Computed values

crystal & symmetry & case & method & remark & result \\
\hline
monoclinic HfO$_{2}$ & - & complex formed by carbon on the oxygen site and hydrogen at an interstitial site, 4-coordinate O site, mean O–Hf bond length 2.20 Å, spin-only moments 1 μB (charge 0) and 0 μB (charge -1), charge 0 in a higher-lying local minimum & r²SCAN & one charge is never the lowest (negative U); this method missed its lab check & transition level above valence band (0/-1) 1.91 eV; transition level below conduction band (0/-1) 2.67 eV \\
monoclinic ZrO2 & P21/c & Se on O's site, on the 4e site with 3 Zr + 1 O neighbours at a mean 2.21 Å & G₀W₀@r2SCAN + r2SCAN relaxation energies & an unsure finite-size correction; the host's gap may be too narrow; not converged with the cell's size; not checked against measurements & transition level above valence band (+6/+4) 0.77 eV; transition level above valence band (+4/+2) 1.66 eV \\
β-Si$_{3}$N$_{4}$ & - & phosphorus on the nitrogen site, 6h lattice site, first shell of 3 Si atoms, mean neighbour separation 1.74 Å & HSE & the host's gap may be too narrow & transition level above valence band (+1/0) 0.84 eV; transition level below conduction band (+1/0) 4.93 eV; transition level above valence band (0/-2) 5.00 eV; transition level below conduction band (0/-2) 0.77 eV \\
AlN & - & boron at an interstitial site & G₀W₀@r2SCAN + r2SCAN relaxation energies & a lower state may be missing; a charge may not be stable; an unsure finite-size correction; the host's gap may be too narrow; not converged with the cell's size; not checked against measurements & transition level above valence band (-2/-3) 5.78 eV \\